First-principles data

(101) face of alpha-cristobalite SiO2 carrying 4.9 hydroxyls per square nanometre as single silanols, adsorbed product of the step O-HfBr3* + NH3 → O-HfBr2(NH2)* + HBr (earlier: HfBr4 binds at O-H and loses Br as HBr), surface concentration Γ = 0.61 nm⁻² by r2SCAN on r2SCAN+rVV10 geometries (remark: the product may have lower forms) → vacuum-level shift upon adsorption (vs. the adsorbate-free surface) 0.16 eV
hydroxylated α-Al2O3(0001) (15.3 bridging OH/nm²), intact adsorbed AlMe2(OiPr), surface concentration Γ = 0.73 nm⁻² by r2SCAN on r2SCAN+rVV10 geometries → vacuum-level shift upon adsorption (vs. the adsorbate-free surface) 0.72 eV
H-capped Si(111) with H bonded 1:1 to the top-layer Si atoms, reacted N2O (split into N2 (with no bond to the surface) and O (on Si)), surface concentration Γ = 0.87 nm⁻² by r2SCAN on r2SCAN+rVV10 geometries (remark: other products may be lower) → vacuum-level shift upon adsorption (vs. the adsorbate-free surface) 0.09 eV